According to HSE06@PBE, an atomically thin sheet of BiSbTe3 (remark: doubtful) has an ionization energy of 5.4 eV.

At the DFT (LDA) level, an atomically thin sheet of As2Se3 shows an ionization energy of 5.0 eV.

At the PW91 level, an atomically thin sheet of ordered SnS1.25Se0.75 (remark: doubtful) shows an ionization energy of 6.2 eV.

According to TPSS, an atomically thin sheet of SSb6Te8 (under an in-plane biaxial strain of +2.4%) has an ionization energy of 5.1 eV.

According to DFT-PBEsol, an atomically thin sheet of ordered Mo0.5W0.5S2 has an ionization energy of 5.8 eV.

According to MS2, a sheet of Mo2S3Se (+0.5% biaxial strain in its plane) (remark: doubtful) has an ionization energy of 5.7 eV.

At the AM05 level, an atomically thin sheet of Br6GaSb shows an ionization energy of 6.4 eV.

At the DFT (LDA) level, an atomically thin sheet of CdSSeSn shows an ionization energy of 4.3 eV.